Calculated properties

Ga2Ba3As4 (C2/c, #15) by r2SCAN+rVV10 → number of 5p electrons per barium atom in filled states 6.0, occupied Ba 5p band centre relative to the VBM -13.43 eV, number of 4s electrons per gallium atom in filled states 1.1, occupied Ga 4s band centre relative to the VBM -6.88 eV, number of 4p electrons per gallium atom in filled states 2.0, number of 4s electrons per arsenic atom in filled states 1.6
Sn3CuPt4Sr2 (P-4m2, #115) by DFT (r2SCAN) → number of 5d electrons per platinum atom in filled states 9.2, occupied Pt 5d band centre relative to EF -3.31 eV, number of 3d electrons per copper atom in filled states 9.8, occupied Cu 3d band centre relative to EF -2.28 eV, number of 5s electrons per tin atom in filled states 1.5, occupied Sn 5s band centre relative to EF -7.87 eV
Sc3GaS6 (Cmc21) by DFT (r2SCAN) → number of 3d electrons per scandium atom in filled states 1.6, number of 4s electrons per gallium atom in filled states 1.0, occupied Ga 4s band centre relative to the VBM -7.96 eV, number of 4p electrons per gallium atom in filled states 1.7, number of 3p electrons per sulfur atom in filled states 4.7, occupied S 3p band centre relative to the VBM -2.41 eV
ScHf3V8 (Cm) by DFT (r2SCAN) → number of 3d electrons per scandium atom in filled states 1.8, occupied Sc 3d band centre relative to EF -1.22 eV, number of 5d electrons per hafnium atom in filled states 3.1, occupied Hf 5d band centre relative to EF -1.42 eV, number of 3d electrons per vanadium atom in filled states 4.0, occupied V 3d band centre relative to EF -1.25 eV
Pt15MnMg4 (P4/mmm, #123) by DFT (r2SCAN) → number of 3d electrons per manganese atom in filled states 5.5, occupied Mn 3d band centre relative to EF -2.91 eV, number of 5d electrons per platinum atom in filled states 9.1, occupied Pt 5d band centre relative to EF -3.37 eV
Al2RhMgBa (P4/mmm, #123) by DFT (r2SCAN) → number of 5p electrons per barium atom in filled states 5.9, occupied Ba 5p band centre relative to EF -13.94 eV, number of 4d electrons per rhodium atom in filled states 8.7, occupied Rh 4d band centre relative to EF -3.25 eV, number of 3p electrons per aluminum atom in filled states 2.4, occupied Al 3p band centre relative to EF -2.48 eV
AuCdCsSe2 (Cmme, #67) by r2SCAN+rVV10 → number of 5p electrons per cesium atom in filled states 6.0, occupied Cs 5p band centre relative to the VBM -8.42 eV, number of 4d electrons per cadmium atom in filled states 10, occupied Cd 4d band centre relative to the VBM -8.10 eV, number of 5d electrons per gold atom in filled states 9.6, occupied Au 5d band centre relative to the VBM -2.93 eV
AuAg2Mg8 (C2/m, #12) by DFT (r2SCAN) → number of 4d electrons per silver atom in filled states 9.9, occupied Ag 4d band centre relative to EF -5.48 eV, number of 5d electrons per gold atom in filled states 9.8, occupied Au 5d band centre relative to EF -5.23 eV
InAgLa4 (P4/mmm, #123) by DFT (r2SCAN) → number of 5d electrons per lanthanum atom in filled states 2.2, occupied La 5d band centre relative to EF -1.15 eV, number of 4f electrons per lanthanum atom in filled states 0.1, occupied La 4f band centre relative to EF -0.79 eV, number of 4d electrons per silver atom in filled states 9.7, occupied Ag 4d band centre relative to EF -4.92 eV
MnVP2O8F2 (P-1, #2) by r2SCAN+U → number of 3d electrons per manganese atom in filled states 4.8, occupied Mn 3d band centre relative to the VBM -2.97 eV, number of 3d electrons per vanadium atom in filled states 2.7, occupied V 3d band centre relative to the VBM -4.56 eV, number of 3p electrons per phosphorus atom in filled states 1.0, occupied P 3p band centre relative to the VBM -5.22 eV
PaSc2Os3 (P-3m1) by DFT (r2SCAN) → number of 6d electrons per protactinium atom in filled states 3.5, occupied Pa 6d band centre relative to EF -3.46 eV, number of 5f electrons per protactinium atom in filled states 1.7, occupied Pa 5f band centre relative to EF -2.08 eV, number of 3d electrons per scandium atom in filled states 1.8, occupied Sc 3d band centre relative to EF -2.57 eV
Al2Au3Ca2 (Cmcm, #63) by DFT (r2SCAN) → number of 5d electrons per gold atom in filled states 9.7, occupied Au 5d band centre relative to EF -5.23 eV, number of 3p electrons per aluminum atom in filled states 2.6, occupied Al 3p band centre relative to EF -3.36 eV